Calculated properties

neutral N atom interacting with a neutral Ga atom in vacuum, head-on impact, CM-frame energies, lowest electronic state obtained by scalar-relativistic MP2 (remark: not checked against measurements) => apsis of the collision at 1 eV 1.445 Å, apsis of the collision at 3 eV 1.324 Å, apsis of the collision at 10 eV 1.174 Å, apsis of the collision at 30 eV 0.994 Å, apsis of the collision at 100 eV 0.758 Å, apsis of the collision at 300 eV 0.557 Å